At the r²SCAN level, orthorhombic MgAl2GeN4 (space group No. 31) shows a K_0 of 187 GPa. According to r²SCAN, orthorhombic titanium vanadium boride TiV2B4 (space group No. 71) has a magnetization M of 0.00 μ_B/atom.